DFT results

At the r2SCAN with HSE06's shift level, melt-quenched amorphous Ge39Si30Se31 (at.%) (remark: a learned potential made the glass; this method failed a lab check: Tauc gap, between like materials) shows a computed Tauc gap of 0.810 eV.
At the r2SCAN+rVV10 level, melt-quenched amorphous SnO2–HfO2–Ga2O3 (60 mol% SnO2, 28.9 mol% HfO2, 11.1 mol% Ga2O3) (remark: a learned potential made the glass) shows a density of 7.090 g/cm³, a Young's modulus of 124 GPa, a mean coordination of the cations of 5.77, a mean bond length of 2.051 Å and a formation energy of -2.30 eV/atom.
According to r2SCAN+rVV10, melt-quenched amorphous In17Si29Se54 (at.%) (remark: a learned potential made the glass) has a density of 4.128 g/cm³, a Young's modulus of 22.5 GPa, a mean coordination of 2.74, a mean bond length of 2.447 Å and a formation energy of -0.366 eV/atom.
According to r2SCAN meta-GGA, melt-quenched amorphous Ta2O5–HfO2 (66.7 mol% Ta2O5, 33.3 mol% HfO2) (remark: a learned potential made the glass) has a static dielectric constant of 16.9.
At the r2SCAN with HSE06's shift level, amorphous Hf76Mg13Al6Si5 oxide (remark: a learned potential made the glass) shows a computed Tauc gap of 5.57 eV and a refractive index at 633 nm of 1.998.
According to r2SCAN meta-GGA, melt-quenched amorphous SnO2–In2O3–SiO2 (62.4 mol% SnO2, 15.6 mol% In2O3, 22 mol% SiO2) (remark: a learned potential made the glass) has a static dielectric constant of 13.2.
At the HSE06 hybrid DFT level, melt-quenched amorphous SiO2–Al2O3 (83.7 mol% SiO2, 16.3 mol% Al2O3) (remark: a learned potential made the glass) shows a computed gap with tail states of 6.02 eV.
According to r2SCAN+rVV10, melt-quenched amorphous Ge17Si44Te39 (at.%) (remark: a learned potential made the glass) has a density of 4.310 g/cm³, a Young's modulus of 40.0 GPa, a mean coordination of 3.21, a mean bond length of 2.497 Å and a formation energy of 0.0870 eV/atom.
At the r2SCAN with HSE06's shift level, melt-quenched amorphous Ge30Sb16Se54 (at.%) (remark: a learned potential made the glass) shows a refractive index at 1550 nm of 3.321.
According to HSE06 hybrid DFT, amorphous Si44Y28Mg20Ta8 oxynitride with 17% N (remark: a learned potential made the glass) has a computed gap with tail states of 4.59 eV.
According to r2SCAN+rVV10, melt-quenched amorphous Te90As10 (remark: a learned potential made the glass) has a density of 5.656 g/cm³, a Young's modulus of 19.0 GPa, a mean coordination of 2.32 and a formation energy of 0.127 eV/atom.
At the r2SCAN with HSE06's shift level, melt-quenched amorphous Si0.93Ca0.07O1.45N0.32 (remark: a learned potential made the glass) shows a computed Tauc gap of 5.86 eV and a refractive index at 633 nm of 1.576.
At the r2SCAN meta-GGA level, a-Co69B26C5 (at.%) (remark: a learned potential made the glass) shows a density of 8.044 g/cm³, a mean coordination of 11.7, a mean bond length of 2.339 Å and a formation energy of 0.0536 eV/atom.
At the r2SCAN+rVV10 level, amorphous Hf53La25Zr12Si10 oxide (remark: a learned potential made the glass) shows a density of 7.514 g/cm³, a Young's modulus of 121 GPa, a mean coordination of the cations of 6.41, a mean bond length of 2.200 Å and a formation energy of -3.68 eV/atom.
According to r2SCAN+rVV10, melt-quenched amorphous HfO2–TiO2–Y2O3–Al2O3 (53.3 mol% HfO2, 28.4 mol% TiO2, 13.6 mol% Y2O3, 4.7 mol% Al2O3) (remark: a learned potential made the glass) has a density of 6.802 g/cm³, a Young's modulus of 138 GPa, a mean coordination of the cations of 6.07, a mean bond length of 2.102 Å and a formation energy of -3.63 eV/atom.
At the r2SCAN with HSE06's shift level, amorphous Ta40Zr30Hf18Ti12 oxide (remark: a learned potential made the glass) shows a computed Tauc gap of 4.58 eV and a refractive index at 633 nm of 2.160.
At the r2SCAN+rVV10 level, melt-quenched amorphous Ge48Te14Se38 (at.%) (remark: a learned potential made the glass) shows a density of 4.968 g/cm³, a Young's modulus of 28.0 GPa, a mean coordination of 2.92, a mean bond length of 2.552 Å and a formation energy of -0.0767 eV/atom.
According to r2SCAN with HSE06's shift, amorphous Ta54Al33Hf13 oxide (remark: a learned potential made the glass) has a computed Tauc gap of 4.85 eV and a refractive index at 633 nm of 1.990.
According to r2SCAN meta-GGA, amorphous Y30Ta26Ti26Hf18 oxide (remark: a learned potential made the glass) has a static dielectric constant of 21.9.
At the HSE06 hybrid DFT level, melt-quenched amorphous Ge11.5As24Sb23Te26.1S15.4 (at.%) (remark: a learned potential made the glass) shows a computed gap without tail states of 1.46 eV.
At the r2SCAN meta-GGA level, melt-quenched amorphous Ni56Si20N24 (at.%) (remark: a learned potential made the glass) shows a density of 6.479 g/cm³, a mean coordination of 9.28, a mean bond length of 2.367 Å and a formation energy of -0.193 eV/atom.
At the r2SCAN+rVV10 level, melt-quenched amorphous ZnO–SiO2–SnO2–In2O3 (64.6 mol% ZnO, 18.8 mol% SiO2, 12.5 mol% SnO2, 4.2 mol% In2O3) (remark: a learned potential made the glass) shows a density of 5.288 g/cm³, a Young's modulus of 97.2 GPa, a mean coordination of the cations of 4.57, a mean bond length of 1.964 Å and a formation energy of -1.95 eV/atom.
At the r2SCAN meta-GGA level, melt-quenched amorphous B0.67Al0.33O1.04N0.31 (remark: a learned potential made the glass) shows a static dielectric constant of 5.73.
At the r2SCAN meta-GGA level, melt-quenched amorphous HfO2–MgO–La2O3 (77.9 mol% HfO2, 19.5 mol% MgO, 2.6 mol% La2O3) (remark: a learned potential made the glass) shows a static dielectric constant of 18.9.